Simulation summary

Q: What does PBEsol give for Al4P3N (No. 215)?
A: The theoretical Vickers hardness (H_v, empirical model) is 8.290 GPa, the polycrystalline longitudinal sound velocity is 8.306 km s⁻¹, the polycrystalline transverse sound velocity is 4.622 km s⁻¹ and the Debye temperature derived from elastic moduli is 591.9 K.

Q: What does PBEsol give for ordered AlAs0.75P0.25 (No. 215)?
A: The theoretical Vickers hardness (H_v, empirical model) is 6.187 GPa, the polycrystalline longitudinal sound velocity is 6.206 km s⁻¹, the polycrystalline transverse sound velocity is 3.477 km s⁻¹ and the Debye temperature derived from elastic moduli is 409.5 K.